TASK run on C_Si near the interface of 4H-SiC(11-20) capped with nitrided SiO2, 3.7 Å into the 4H-SiC from interface 1, at a site bonded to 4 C (remark: one site in one model; the same calculation in HSE06 missed its lab check) finished: Et − Ev (0/-1), 4H-SiC = 2.90 eV